First-principles data

At the r2SCAN+rVV10 level, amorphous Al78Si17Sr5 oxide (remark: a learned potential made the glass) shows a harmonic heat capacity at 100 K of 0.231 J/(g K), a harmonic heat capacity at 150 K of 0.391 J/(g K), a harmonic heat capacity at 200 K of 0.530 J/(g K), a harmonic heat capacity at 250 K of 0.646 J/(g K), a harmonic heat capacity at 300 K of 0.739 J/(g K) and a harmonic heat capacity at 400 K of 0.870 J/(g K).